DFT results

RPBE predicts that diffusion of Th along the fcc Ir Σ5 (310)[001] symmetric tilt GB (remark: the same calculation in r2SCAN missed its lab check) has a segregation energy from the energetically most favorable site in bulk iridium (negative if exothermic) of -3.61 eV.